DFT results

When orthorhombic Ta₂MoO₈ (space group Cmm2) (+0.8% (100) biaxial strain) is calculated with PBE0@PBE, the calculated smallest direct gap is 3.890 eV. When monoclinic Ga₂AlPS₃ (space group Cm) is calculated with PBEsol (remark: without LO-TO splitting), the highest zone-center phonon frequency is 499 cm-1.